Q: What does MS1 give for a neutral C interstitial in Cr3N2 (R-3c) (40-atom cell) (remark: doubtful: the average over energy may be far from the value at the Fermi level itself, and can even change the other way)?
A: The density of states within about 0.4 eV of the Fermi energy is 0.897 states/eV per atom.

Task: estimate the AM05 result for a neutral Ta-on-Au antisite defect in Ta3Au (P4/mmm) (32-atom simulation cell).
Answer: density of states within about 0.4 eV of the Fermi energy 0.876 states/eV per atom

Task: estimate the HSE06 result for Mn substituting for Nb (12-fold site) in Be2Nb3 (P4/mbm) (1 in 18).
Answer: density of states within about 0.4 eV of the Fermi energy 0.657 states/eV per atom

Q: What does PBEsol give for MgLa2Y (P4mm)?
A: The density of states within about 0.4 eV of the Fermi energy is 1.245 states/eV per atom.

Task: estimate the r2SCAN result for Cu-site Ni (site 3 of 5) in RhPt3Cu12 (P4/mmm) (doped with 4.17% nickel).
Answer: density of states within about 0.4 eV of the Fermi energy 0.609 states/eV per atom

Task: estimate the PBEsol result for the neutral H interstitial in SrVNiAs2 (I-4m2) (25-atom simulation cell).
Answer: density of states within about 0.4 eV of the Fermi energy 0.564 states/eV per atom, spin polarization near the Fermi level 32.55 %, net spin magnetic moment per cell 5.172 μ_B and largest local magnetic moment (spin contribution) 1.044 μ_B

Task: estimate the HSE06 result for C-site B (site 1 of 2) in Zr8Al2C3N3 (P-3m1) (substituted fraction x = 1/9).
Answer: density of states within about 0.4 eV of the Fermi energy 0.235 states/eV per atom

Task: estimate the PBEsol result for B-site Ga (site 3 of 3) in GdB4 (P4/mbm) (substituted fraction x = 1/32).
Answer: density of states within about 0.4 eV of the Fermi energy 0.189 states/eV per atom, spin polarization near the Fermi level -33.20 %, net spin magnetic moment per cell 55.39 μ_B and largest local magnetic moment (spin contribution) 6.890 μ_B

Q: What does r2SCAN+SOC give for Y2AgCu4Ga3 (C222)?
A: The density of states within about 0.4 eV of the Fermi energy is 0.503 states/eV per atom.

Task: estimate the r2SCAN result for Sn substituting for Zr (17-fold site) in Zr5Ga3O (P63/mcm) (1 in 20).
Answer: density of states within about 0.4 eV of the Fermi energy 0.540 states/eV per atom

Q: What does rVV10 give for a neutral S vacancy (next to 1 Ta and 2 Zr) in ZrTa2MoS8 (Pmm2) (24-atom cell)?
A: The density of states within about 0.4 eV of the Fermi energy is 0.500 states/eV per atom, the net spin magnetic moment per cell is 0.000 μ_B and the largest local magnetic moment (spin contribution) is 0.000 μ_B.

Q: What does LDA give for Ni substituting for Fe in FeAl6 (Cmcm) (1 in 4)?
A: The density of states within about 0.4 eV of the Fermi energy is 0.398 states/eV per atom.

Q: What does AM05 give for V2PdCu (P4/mmm)?
A: The density of states within about 0.4 eV of the Fermi energy is 1.033 states/eV per atom.

Task: estimate the r2SCAN+rVV10 result for NbW3Se5Te3 (P1).
Answer: density of states within about 0.4 eV of the Fermi energy 0.403 states/eV per atom

Q: What does HSE12s give for Sc-site Nb (14-fold site) in Sc3VRu4 (P4/mmm) (substituted fraction x = 1/12)?
A: The density of states within about 0.4 eV of the Fermi energy is 0.305 states/eV per atom.

Q: What does WC give for Nb3Cr (Fm-3m)?
A: The density of states within about 0.4 eV of the Fermi energy is 1.322 states/eV per atom.

Q: What does PBEsol give for P substituting for N (site 2 of 4) in Zr7C3N4 (Cm) (1 in 12)?
A: The density of states within about 0.4 eV of the Fermi energy is 0.255 states/eV per atom.

Q: What does LDA give for Cr-site Ti in A-site-ordered spinel CuInCr4S8 (substituted fraction x = 1/8)?
A: The density of states within about 0.4 eV of the Fermi energy is 0.221 states/eV per atom, the spin polarization near the Fermi level is -40.87 %, the net spin magnetic moment per cell is 20 μ_B and the largest local magnetic moment (spin contribution) is 2.758 μ_B.

Task: estimate the LDA result for Fe substituting for Ni in Ir2CoNiAl4 (P4/mmm) (1 in 4).
Answer: density of states within about 0.4 eV of the Fermi energy 0.426 states/eV per atom, net spin magnetic moment per cell 0.003 μ_B and largest local magnetic moment (spin contribution) 0.002 μ_B

Q: What does r2SCAN give for C-site Si (next to 3 Cr and 3 Hf) in Hf3CrAl2C2 (P3m1) (substituted fraction x = 1/8) (remark: doubtful)?
A: The density of states within about 0.4 eV of the Fermi energy is 0.374 states/eV per atom, the net spin magnetic moment per cell is 8.687 μ_B and the largest local magnetic moment (spin contribution) is 2.595 μ_B.

Task: estimate the PBEsol result for Hf-site Mg in Hf2S (P63/mmc) (substituted fraction x = 1/16).
Answer: density of states within about 0.4 eV of the Fermi energy 0.396 states/eV per atom

Task: estimate the HSE03 result for Rh3Zn2Al (Cmmm).
Answer: density of states within about 0.4 eV of the Fermi energy 0.281 states/eV per atom

Task: estimate the vdW-DF-cx result for NbMoN2 (P-31m).
Answer: density of states within about 0.4 eV of the Fermi energy 0.430 states/eV per atom

Task: estimate the PBEsol result for Ag-site Li (site 1 of 2) in Ag2GaSnSe4 (I-4) (substituted fraction x = 1/10).
Answer: density of states within about 0.4 eV of the Fermi energy 0.305 states/eV per atom